First-principles data

## tetragonal MnPd in P4/mmm, at 3 GPa
PBEsol results
remark: not the ground state
magnetic moment per atom: 2.15 μB per atom

## TiTaO4 in I-4m2
PBEsol results
magnetic moment per atom: 0.11 μB per atom

## tetragonal Fe3Pt2Pd in P4/mmm, spins up-up-down
MS-PBEl results
magnetic moment per atom: 0.57 μB per atom

## tetragonal BaCu2FeS4 in I-42m
PBEsol results
magnetic moment per atom: 0.49 μB per atom

## cubic CrMn2Ir in Fm-3m
LDA (VWN) results
remark: doubtful
magnetic moment per atom: 1.22 μB per atom

## tetragonal Sc2CrCu9 in P4/mmm, on the lattice of Sc2CrNi9
PBEsol results
magnetic moment per atom: 0.35 μB per atom

## tetragonal Pt2PdFe9 in P4/mmm, -1.5% uniaxial strain along [001]
PBEsol results
magnetic moment per atom: 2.07 μB per atom

## orthorhombic RuNi5 in Amm2, +3.6% biaxial strain in the (010) plane, other dimensions held
HSE06 results
remark: doubtful: the cells may be in different spin or electronic states, so their differences needn't come from the stated change
magnetic moment per atom: 1.02 μB per atom

## Ca3CoO in Pm-3m, spins up-up-down
LDA results
magnetic moment per atom: 0.06 μB per atom

## hexagonal Y3CoGaS7 in P6_3, spins ferromagnetic
HSE06 results
magnetic moment per atom: 0.25 μB per atom

## Ni10HgAu in C2/m, +2.25% shear strain between [010] and [100]
r²SCAN results
magnetic moment per atom: 0.55 μB per atom

## tetragonal MnCo2PtNi4 in P4/mmm
LDA results
magnetic moment per atom: 0.96 μB per atom

## TiCo4Ge3 in I4/mmm, -1.2% biaxial strain in the (001) plane
r²SCAN results
magnetic moment per atom: 0.48 μB per atom

## C8H12Cl4N4O2V2 in P-1
LDA+U results
magnetic moment per atom: 0.06 μB per atom

## Rb2AgNiF6 in Fm-3m
TASK results
magnetic moment per atom: 0.10 μB per atom

## monoclinic CrAgTe4 in P2/m
HSE06 results
magnetic moment per atom: 0.00 μB per atom

## tetragonal CoIr4Zn in P4/mmm, on the lattice of CoPt4Zn
vdW-DF2 results
magnetic moment per atom: 0.24 μB per atom

## MnFe2Ni in P4/mmm
PBEsol results
remark: doubtful
magnetic moment per atom: 0.70 μB per atom

## tetragonal GdNiPb2 in P4/nmm
PBEsol results
magnetic moment per atom: 1.78 μB per atom

## CrRuPd6 in P4/mmm
HSE06 results
remark: doubtful
magnetic moment per atom: 0.98 μB per atom

## rhombohedral BaGdS2 in R-3m, -1.2% biaxial strain in the (0001) plane
r²SCAN results
magnetic moment per atom: 1.77 μB per atom

## tetragonal FeCuGa2 in P4/mmm, -2.4% uniaxial strain along [001]
PBEsol+SOC results
magnetic moment per atom: 0.35 μB per atom

## tetragonal MnFeCoNi5 in P4/mmm
EV93 results
magnetic moment per atom: 1.34 μB per atom

## tetragonal MnPd2Pt9 in P4/mmm
PBEsol+SOC results
remark: doubtful
magnetic moment per atom: 0.35 μB per atom

## LaIrSbO6 in P312, -3% biaxial strain in the (0001) plane
LDA results
magnetic moment per atom: 0.09 μB per atom

## rhombohedral MnPd2Al4 in R-3m
HISS results
magnetic moment per atom: 0.55 μB per atom

## cubic Mo4CoRh in F-43m
HSE06 results
magnetic moment per atom: 0.30 μB per atom

## trigonal CdRhF6 in P-31c
PBEsol results
magnetic moment per atom: 0.12 μB per atom

## orthorhombic VFeAs2 in Pmc2_1, spins up-down-up-down
TM results
magnetic moment per atom: 0.00 μB per atom

## orthorhombic Mn4Pt2CuAg in C222
HSE06 results
remark: doubtful: the result may have an error that comes from the set-up or the analysis
magnetic moment per atom: 0.02 μB per atom

## cubic CrSn in P2_13
PBEsol results
remark: not the ground state
magnetic moment per atom: 0.86 μB per atom

## TiCr2AlC2 in P63/mmc, +2% uniaxial strain along [0001]
rVV10 results
magnetic moment per atom: 0.19 μB per atom